With GGA-PBEsol, we obtain for the (10-11) facet of AlB2-type TiB2 (8.1 Å slab) a work function of 4.6 eV. As measured, TiB2 (P6/mmm) has a work function of 3.95 eV (Richardson constant 35 A/cm2/K2, thermionic emission).
Calculations on the (110) facet of ordered NbW0.5Mo0.5 (F-43m) (9.0 Å slab) with GGA-PBEsol (remark: doubtful) yield an electronic density of states near the Fermi level (within about 0.2 eV) of 0.894 states/eV per atom.
Calculations on CaSiN2 (Pna2_1) with RS-DDH yield a theoretical width of the largest electronic gap close to EF of 5.351 eV and a theoretical highest occupied to lowest unoccupied eigenvalue gap of 5.351 eV. Measurements on CaSiN2 (orthorhombic, Pbca) find an optical gap of 4.16 eV (powder, diffuse reflection spectrum).
Calculations on the (110) facet of GaNbO4 (I4_1md) (4.6 Å slab) with r2SCAN+rVV10 yield an IP of 8.2 eV.
With GGA-PBEsol, we obtain for the (11-20) facet of Sc4Pd2AuIn (R-3m) (4.7 Å slab) a work function of 3.6 eV.
With PET-OMat-S (machine-learned potential), we obtain for the (001) facet of TiVGe (P4/nmm) (7.0 Å slab) a surface energy γ of 1.7 J m⁻².
Calculations on the (100) surface of CaLaZn (I4mm) (9.0 Å film) with BEEF-vdW yield a work function of 3.2 eV.
Calculations on TaW3S7Se (Pm) with BEEF-vdW yield an electronic density of states near the Fermi level (within about 0.4 eV) of 0.273 states/eV per atom.
Calculations on Ta4Pt5Ge5 (P1) with GGA-PBEsol (remark: doubtful: it relaxed to a cell whose proportions differ from the given one's by over 8%) yield a theoretical width of the largest electronic gap close to EF of 1.024 eV and a theoretical highest occupied to lowest unoccupied eigenvalue gap of 1.024 eV.
Calculations on the (100) facet of UBN (Cmcm) (7.1 Å slab) with optPBE-vdW (remark: doubtful: it includes the strain energy of another functional's geometry) yield a surface energy γ of 2.6 J m⁻².
Calculations on PbSnPo2 (R-3m) with HISS yield a theoretical band gap of 0.3 eV.
With HSE06, we obtain for the (110) facet of LiZrRhPb (F-43m) (9.2 Å slab) an IP of 3.1 eV.
With HSEsol, we obtain for LaFe (R-3m) (remark: doubtful: the result may owe much to the strain of another method's geometry) a magnetic moment of 1.1 μ_B/atom.
With BEEF-vdW, we obtain for a Mo-for-Zr substitution in Mg3ZrCu4 (R-3m) (1 of 4 replaced) an electronic density of states near the Fermi level (within about 0.4 eV) of 0.458 states/eV per atom.
Calculations on a freestanding sheet of Zr2TaSnSe8 with r2SCAN+SOC yield an electronic density of states near the Fermi level (within about 0.4 eV) of 0.222 states/eV per atom.
With GGA-PBEsol, we obtain for the neutral Ca vacancy in johachidolite (CaAlB3O7) (48-atom supercell) a cell spin magnetic moment of 2 μB and a largest atomic spin magnetic moment of 0.151 μB.
Calculations on the neutral Se vacancy (site 4 of 5) in a sheet of TiSn4S5Se5 (30-atom supercell, elemental reference states) with r²SCAN yield an energy of formation of 1.4 eV.
With GGA-PBEsol, we obtain for the neutral Cl vacancy (site 1 of 2) in LiAgPb2Cl6 (R3) (40-atom supercell) a theoretical width of the largest electronic gap close to EF of 1.196 eV and a theoretical highest occupied to lowest unoccupied eigenvalue gap of 0.177 eV.
Calculations on a B-for-N substitution (site 3 of 3) in Sc4HfN5 (Immm) (x_B = 10%) with r²SCAN yield a lattice constant a of 3.210 Å, a lattice parameter b of 4.530 Å, a lattice constant c of 16.14 Å, an average distance from the dopant site to its 6 nearest neighbors of 2.303 Å and a relative change in volume per atom of 3.024 %.
Calculations on AsPN2F4 (Cm) with PBEsol+D3(BJ) yield an electron band mass of 1.30 m0.
With HSE06, we obtain for the (100) facet of ordered Hg0.5Zn0.5Te (Pmn2_1) (8.9 Å slab) an E_vac − E_CBM of 3.7 eV.
Calculations on Tl2O2ClBr (Pmm2) with HSE06+D3 yield a theoretical band gap of 1.8 eV.
With r²SCAN, we obtain for B substituting for Si in reidite (ZrSiO4) (I41/a) (1 in 10) a cell spin magnetic moment of 1 μB and a largest atomic spin magnetic moment of 0.170 μB.
With HSE06, we obtain for a neutral Se-on-Co antisite in a sheet of CoPtSe4 (36-atom cell) a work function of 5.9 eV.
With HSE06, we obtain for the (001) facet of KTlCl4 (I4_1/a) (15.1 Å slab) a mean NN distance of 2.571 Å, a film thickness (nucleus to nucleus) of 14.45 Å and a minimum nearest-neighbour distance of 2.427 Å.
Calculations on Sc5TiIn6 (Immm) with r²SCAN yield an E_form of -0.5 eV/atom.
Calculations on the (001) facet of V3SiC (Pnma) (5.6 Å slab) with GGA-PBEsol yield a surface energy γ of 3.0 J m⁻².
With HSE06, we obtain for a Sc-for-Rh substitution in RhSn2 (I4/mcm) (1 of 8 replaced) an electronic density of states near the Fermi level (within about 0.4 eV) of 0.361 states/eV per atom.
Calculations on AgBi2F8 (C2/m) with r²SCAN yield an electronic density of states near the Fermi level (within about 0.4 eV) of 0.309 states/eV per atom, an arithmetic mean of the Voigt and Reuss shear moduli of 28.28 GPa, a Hill Young's modulus EH of 74.13 GPa, an isotropic Poisson ratio (VRH) of 0.310, a longitudinal wave velocity of the polycrystalline aggregate of 3.677 km/s and a transverse acoustic velocity vT in polycrystalline form of 1.928 km/s.
Calculations on a Cd-for-Zn substitution in ordered Hg0.6Zn0.4Te (F222) (1 of 6 replaced) with r²SCAN yield a theoretical width of the largest electronic gap close to EF of 0.221 eV and a theoretical highest occupied to lowest unoccupied eigenvalue gap of 0.221 eV.
Calculations on the (110) facet of HfTiTaPd (P4mm) (4.6 Å slab) with HISS yield an electronic density of states near the Fermi level (within about 0.2 eV) of 0.476 states/eV per atom.
Calculations on a neutral Rh antisite on the Au site (4-fold site) in Ca2RhAu3Ga4 (P-4m2) (30-atom supercell) with BEEF-vdW yield an electronic density of states near the Fermi level (within about 0.4 eV) of 0.397 states/eV per atom.